{"compound": "HfRu2P2", "space_group": "I4/mmm, no. 139", "method": "LAK", "remark": "doubtful: it includes the strain energy of another functional's geometry", "energy of formation [eV/atom]": -0.8}
{"compound": "Nb3Ru", "space_group": "Fm-3m, no. 225", "method": "DFT (PBEsol)", "energy of formation [eV/atom]": -0.2}
{"compound": "Cd3PCl3", "space_group": "Pm", "method": "PET-OMat-S (machine-learned potential)", "energy of formation [eV/atom]": -0.9}
{"compound": "SrCaWMoO8", "space_group": "I-4", "method": "DFT (LDA)", "remark": "doubtful: it includes the strain energy of another functional's geometry", "energy of formation [eV/atom]": -2.9}